Simulation summary

Crystal, Functional, Result
O/Ir/Ir/Pd(111) at +0.6% strain, the mean of r²SCAN and BEEF-vdW, O adsorption energy at 1/4 ML -1.81 eV; O adsorption energy from 1/4 to 1/2 ML -1.48 eV; O adsorption energy from 1/2 to 1 ML -0.768 eV; change in work function at 1/4 ML 0.11 eV; upright O vibration at 1/4 ML 417 cm⁻¹; energy of swapping the top two layers under oxygen 0.00 eV/atom
"Σ9(221) grain boundary in Mo, second form, with its tight atom taken out", PET-MAD (a learned potential), segregation energy per defect -2.79 eV; boundary energy 2.01 J/m²; excess volume 0.201 Å
2× Cu Σ5(310) grain-boundary supercell with S inserted interstitially at site 1, "PET-MAD (a learned potential, grain ang: 18, relaxed ang: 14)", segregation energy per defect -0.52 eV; boundary energy 0.747 J/m²; excess volume 0.559 Å
Σ3(111) Mo GB with C inserted in cavity 1, "r²SCAN (our DFT code, on a learned potential's structure)", specific resistance 1.145 fΩ m²
(11-22) grain boundary in ruthenium with carbon occupying interstitial position 1, DFT-r2SCAN, segregation energy per defect -1.01 eV; boundary energy 0.1 J/m²; excess volume 0.290 Å
"Pb hopping along Si⁰-Ge(for Si²⁺)-O at a rough Si(001)/SiO2 interface (entry 7: Si-Si 2.40 Å, Si-O-Si 132°)", "r²SCAN (CP2K, relaxed)", formation energy relative to the atom in crystalline Si 1.31 eV; energy change in the hop -1.62 eV
O_ads on Ir(111) covered with one monolayer of Pt and then dosed with 1000 L of O2 at 700 K, kinetic Monte Carlo on PET-MAD (a learned potential), oxygen coverage 0.26 ML
Rh Σ13(320) GB with substitutional N at the small-volume site, DFT-r2SCAN, segregation energy per defect 0.0607 eV; boundary energy 1.60 J/m²; excess volume 0.713 Å; specific resistance 0.6611 fΩ m²
"As for Si in plane 4 (site 1, with 4 Si as neighbours) at a contact of amorphous Ti0.50Si0.50 on Si, sample 11", a tunnelling model on HSE06 + SOC, log10 of the contact resistivity in Ω cm² -9.39
Ru (10-11) grain boundary with substitutional O at the tight site, "LDA (SIESTA, on a learned potential's structure, single-ζ)", specific resistance 0.5334 fΩ m²
oxygen chemisorbed on a one-atom-thick vanadium overlayer on zinc on the (111) face of copper at -2 percent strain, PET-MAD (a learned potential), O adsorption energy at 1/4 ML -5.83 eV; O adsorption energy from 1/4 to 1/2 ML -5.47 eV; O adsorption energy from 1/2 to 1 ML -3.42 eV; upright O vibration at 1/4 ML 592 cm⁻¹
(10-15) grain boundary in ruthenium with sulfur occupying interstitial position 1, "LDA (SIESTA, on a learned potential's structure, single-ζ)", specific resistance 0.6158 fΩ m²
a (20-21) grain boundary in Ru with B in hole 1 and B in hole 3, PET-MAD (a learned potential), segregation energy per defect -1.31 eV; excess volume 0.475 Å
"C_Si defect coordinated to 2 Ge and 2 Si at site 2 in plane 4 of Si0.5Ge0.5/a-Ti0.62(Si,Ge)0.38 junction sample 1", "r²SCAN (VASP, relaxed)", segregation energy from the bulk -0.0446 eV; shift of the electron barrier 0.028 eV; volume added by the dopant -14.6 Å³
"In in a void on the film side of the a-Ti0.50Si0.50/Si interface (sample 10, site 1, coordinated by 2 Ti and 8 Si)", "r²SCAN (VASP, relaxed)", segregation energy from the bulk -0.764 eV; shift of the electron barrier -0.0142 eV; volume added by the dopant 6.86 Å³
O2 on a clean Pt monolayer on Ru(0001), the mean of r²SCAN and BEEF-vdW, O2 dissociation barrier 0.90 eV; O2 dissociative adsorption energy -0.513 eV; work function before O2 arrives 5.60 eV
"oxygen on Os(0001), after 1000 L of O2 at 350 K", kinetic Monte Carlo on BEEF-vdW (VASP), oxygen coverage 0.73 ML
O on Ni/Cu/Ni(111) (ε = +4.8%), the mean of r²SCAN and BEEF-vdW, O adsorption energy at 1/4 ML -2.82 eV; O adsorption energy from 1/4 to 1/2 ML -1.96 eV; O adsorption energy from 1/2 to 1 ML -0.457 eV; upright O vibration at 1/4 ML 455 cm⁻¹; energy of swapping the top two layers under oxygen 0.38 eV/atom
"B hopping along Si²⁺-N(for O)-Si⁴⁺ at a Si(001)/SiO2 interface, model A (across 21: Si-O-Si 148°) at +7.8% strain", PET-MAD (a learned potential), energy change in the hop 0.434 eV; migration barrier 2.34 eV
"O2/Pt(111) (strain ε = +2%, θ_O = 3/8 ML, O distant from the pair)", PET-MAD (a learned potential), O2 dissociation barrier 0.00 eV; O2 dissociative adsorption energy -2.90 eV
Σ = 3 (111) boundary in iridium with one P_Ir per 2× cell at the site of large free volume, PET-MAD (a learned potential), segregation energy per defect -0.601 eV; boundary energy -0.653 J/m²; excess volume 1.11 Å
O2 on the Pd(111) surface with 1/2 monolayer of preadsorbed oxygen, PET-MAD (a learned potential), O2 dissociation barrier 0.17 eV; O2 dissociative adsorption energy -1.13 eV
Sb_Si defect coordinated to 2 Ti and 2 Si at site 2 in plane 1 of Si/a-Ti0.50Si0.50 junction sample 10, a tunnelling model on HSE06 + SOC, log10 of the contact resistivity in Ω cm² -9.35
"Sb-for-Ge substitution on the amorphous side of the Ti0.50(Si,Ge)0.50/Si0.5Ge0.5 junction (sample 11, site 11, local environment: 5 Ti, 2 Ge, 1 Si)", "r²SCAN (VASP, relaxed)", segregation energy from the bulk -0.38 eV; shift of the electron barrier 0.0136 eV; volume added by the dopant 8.16 Å³